dielectric-dependent PBE0 predicts that a-Ti0.8Ta0.2O2.1 on top of silicon (remark: a learned potential made the glass; this method failed its lab check) has a theoretical insulator band gap of 4.865 eV.